DFT results

1. gas-phase reaction Nb(OEt)5 → NbH(OEt)4 + MeCHO: ωB97M(2)//PBE0-D3(BJ) (remark: not checked against measurements) reaction enthalpy ΔHr at T = 298 K 187.9 kJ mol⁻¹
2. gas-phase reaction SiCl3OCH(CH3)2 → SiCl3OC(CH3)2 + H: rev-vdW-DF2//PBE0-D3(BJ) (remark: not checked against measurements) reaction enthalpy ΔrH at T = 298 K 391.1 kJ mol⁻¹
3. gas-phase reaction AlBr3 + H2S → AlBr2(SH) + HBr: r2SCAN-D4//PBE0-D3(BJ) (remark: not checked against measurements) reaction enthalpy ΔHr at T = 298 K 39.3 kJ mol⁻¹
4. Rh(CH2CHCH2)(CO)2 + Al(CH3)3 → Rh(CH3)(CO)2 + Al(CH2CHCH2)(CH3)2 (gas-phase ligand exchange): PBE0-D3(BJ)//ωB97X-D3(BJ) (remark: not checked against measurements) enthalpy change of the reaction at 298 K 149.4 kJ mol⁻¹
5. gas-phase reaction AsH2(CF3) → AsH + CHF3: CCSD(T)//PBE0-D3(BJ) (remark: not checked against measurements) reaction enthalpy ΔHr at T = 298 K 106.1 kJ mol⁻¹
6. ScBr3 + SiH2Cl2 → ScBr2Cl + SiH2BrCl (gas-phase ligand exchange): PW6B95-D3(BJ)//ωB97X-D3(BJ) (remark: not checked against measurements) enthalpy change of the reaction at 298 K 6.1 kJ mol⁻¹
7. gas-phase reaction Zr(vinyl)(OMe)3 → ZrH(OMe)3 + C2H2: PBE0-D3(BJ) (remark: not checked against measurements) reaction enthalpy ΔHr at T = 298 K 195.8 kJ mol⁻¹, molar reaction entropy Δ_rS_m at 298 K and 1 bar 132 J/(mol K)
8. gas-phase oxidative addition CuCp + NH3 → CuH(NH2)Cp: PW6B95-D3(BJ)//ωB97X-D3(BJ) (remark: the same calculation in ωB97M-V missed its lab check on transition metals' reaction enthalpies; a species has a lower, rearranged form; a species is a high-lying triplet, not what would really form) enthalpy change of the reaction at 298 K 161.5 kJ mol⁻¹
9. gas-phase reaction Al(CH3)3 + Si(NH2)4 → Al(CH3)2(NH2) + Si(CH3)(NH2)3, second reactant: a molecular model of an amino group; surface modeled: silicon nitride: PBE0-D3(BJ)//ωB97X-D3(BJ) (remark: not checked against measurements) enthalpy change of the reaction at 298 K -29.5 kJ mol⁻¹
10. gas-phase reaction NH3 + SiH(OSiH3)3 → H2 + Si(NH2)(OSiH3)3, second reactant: a molecular model of a hydride; surface modeled: silica: r2SCAN-D4//ωB97X-D3(BJ) (remark: not checked against measurements) enthalpy change of the reaction at 298 K -68.4 kJ mol⁻¹
11. gas-phase reaction Hdmap → CH3N(CH3)CH2CHCH2 + H2O, Hdmap: 1-dimethylamino-2-propanol: CCSD(T)//PBE0-D3(BJ) (remark: not checked against measurements) reaction enthalpy ΔrH at T = 298 K 62.2 kJ mol⁻¹
12. Nb(CH3)3Cl2 + BH3 → NbH(CH3)3Cl + BH2Cl (gas-phase ligand exchange): ωB97M-V//ωB97X-D3(BJ) (remark: not checked against measurements) enthalpy change of the reaction at 298 K 61.8 kJ mol⁻¹, Gibbs free energy of reaction at 100 °C and 1 bar 53.1 kJ mol⁻¹, Gibbs free energy of reaction at 200 °C and 1 bar 49.7 kJ mol⁻¹, Gibbs free energy of reaction at 300 °C and 1 bar 46.2 kJ mol⁻¹, Gibbs free energy of reaction at 400 °C and 1 bar 42.5 kJ mol⁻¹
13. the gas-phase ligand exchange MoCl5 + SiH(CH3)3 → MoHCl4 + SiCl(CH3)3: PBE0-D3(BJ)//ωB97X-D3(BJ) (remark: not checked against measurements) enthalpy change of the reaction at 298 K -57.3 kJ mol⁻¹
14. gas-phase reaction Al(C2H5)2(MeCp) → Al(C2H5)2 + MeCp: CCSD(T)//PBE0-D3(BJ) (remark: not checked against measurements) reaction enthalpy ΔrH at T = 298 K 331.3 kJ mol⁻¹
15. gas-phase reaction HfCl4 + cyclo[NHSiH2NHSiH2] → Hf(cyclo[NSiH2NHSiH2])Cl3 + HCl, second reactant: a molecular model of a silazane ring of two Si; surface modeled: silicon nitride: r2SCAN-D4//ωB97X-D3(BJ) (remark: not checked against measurements; a structure keeps a stray imaginary mode) enthalpy change of the reaction at 298 K 48.9 kJ mol⁻¹
16. gas-phase reaction Al(CH3)ClF → AlClF + CH3: r2SCAN+rVV10//PBE0-D3(BJ) (remark: not checked against measurements) reaction enthalpy ΔrH at T = 298 K 326.7 kJ mol⁻¹
17. gas-phase reaction CH2C(OH)CHCO → CH2C(CH)OH + CO: r2SCAN-D4//PBE0-D3(BJ) (remark: not checked against measurements; a species has a lower, rearranged form) reaction enthalpy ΔrH at T = 298 K 293.3 kJ mol⁻¹
18. the gas-phase abstraction TiCl4 + SiCl3 → TiCl3 + SiCl4: PBE0-D3(BJ)//ωB97X-D3(BJ) (remark: the same calculation in ωB97M-V missed its lab check on transition metals' reaction enthalpies) enthalpy change of the reaction at 298 K -81.5 kJ mol⁻¹
19. gas-phase reaction Al(iPr-amd)(CH3)2 → Al(CH3CH(CH3)NC(CH3)NCHCH3)(CH3)2 + CH3, iPr-amd: N,N'-diisopropylacetamidinate: PBE0-D3(BJ) (remark: not checked against measurements) reaction enthalpy ΔrH at T = 298 K 307.3 kJ mol⁻¹, ΔrS at 298 K, 1 bar 184 J/(mol K)
20. the gas-phase reaction TiCp2(OiPr)2 → TiCp2H(OiPr) + Me2CO: PBE0-D3(BJ) (remark: not checked against measurements) reaction enthalpy ΔHr at T = 298 K 123.1 kJ mol⁻¹, molar reaction entropy Δ_rS_m at 298 K and 1 bar 204 J/(mol K)
21. gas-phase reaction AlBr2Cl → AlBrCl + Br: optB88-vdW//PBE0-D3(BJ) (remark: not checked against measurements) reaction enthalpy ΔrH at T = 298 K 386.5 kJ mol⁻¹
22. Al(CH3)2Cl + BH3 → AlH(CH3)Cl + BH2CH3 (gas-phase ligand exchange): CCSD(T)//ωB97X-D3(BJ) (remark: not checked against measurements) enthalpy change of the reaction at 298 K -4.9 kJ mol⁻¹
23. vapor-phase conversion of MoCl5 and CH3 into MoCl4 and CH3Cl by an abstraction mechanism: PBE0-D3(BJ)//ωB97X-D3(BJ) (remark: the same calculation in ωB97M-V missed its lab check on transition metals' reaction enthalpies) enthalpy change of the reaction at 298 K -171.8 kJ mol⁻¹
24. the gas-phase silylation RhCl(CO)2 + Si2Cl6 → Rh(SiCl3)(CO)2 + SiCl4: CCSD(T)//ωB97X-D3(BJ) (remark: not checked against measurements) enthalpy change of the reaction at 298 K -84.8 kJ mol⁻¹
25. the gas-phase reaction Rh(iPr-amd)(C2H4)2 + H2 → RhH(C2H4)2 + HiPr-amd, iPr-amd: N,N'-diisopropylacetamidinato: ωB97M(2)//PBE0-D3(BJ) (remark: not checked against measurements) reaction enthalpy ΔHr at T = 298 K 107.1 kJ mol⁻¹
26. O-atom transfer PtCl2(CO)(g) + N2O(g) → PtOCl2(CO)(g) + N2(g): r2SCAN-D4//ωB97X-D3(BJ) (remark: the same calculation in ωB97M-V missed its lab check on transition metals' reaction enthalpies; strong spin-orbit coupling is left out) enthalpy change of the reaction at 298 K -31.8 kJ mol⁻¹
27. gas-phase reaction TeCl2 + H2O → TeCl(OH) + HCl: CCSD(T)//PBE0-D3(BJ) (remark: not checked against measurements) reaction enthalpy ΔHr at T = 298 K 43.7 kJ mol⁻¹
28. gas-phase reaction GeCl4 + HF → GeFCl3 + HCl: CCSD(T)//PBE0-D3(BJ) reaction enthalpy ΔHr at T = 298 K 6.9 kJ mol⁻¹
29. gas-phase reaction GaH2(NEtMe) → GaH + HNEtMe: ωB97M(2)//PBE0-D3(BJ) (remark: not checked against measurements) reaction enthalpy ΔHr at T = 298 K 119.3 kJ mol⁻¹
30. gas-phase reaction RuHI2 → RuI + HI: PBE0-D3(BJ) (remark: not checked against measurements; spin-orbit coupling is treated only roughly) reaction enthalpy ΔHr at T = 298 K 215.3 kJ mol⁻¹, molar reaction entropy Δ_rS_m at 298 K and 1 bar 123 J/(mol K)
31. gas-phase reaction V(O)Et3 → V(O)HEt2 + C2H4: PBE0-D3(BJ) (remark: not checked against measurements) reaction enthalpy ΔHr at T = 298 K 130.4 kJ mol⁻¹, molar reaction entropy Δ_rS_m at 298 K and 1 bar 117 J/(mol K)
32. gas-phase oxidative addition RhCp + SiH2Cl2 → Rh(SiH2Cl)CpCl: r2SCAN-D4//ωB97X-D3(BJ) (remark: the same calculation in ωB97M-V missed its lab check on transition metals' reaction enthalpies) enthalpy change of the reaction at 298 K -201.6 kJ mol⁻¹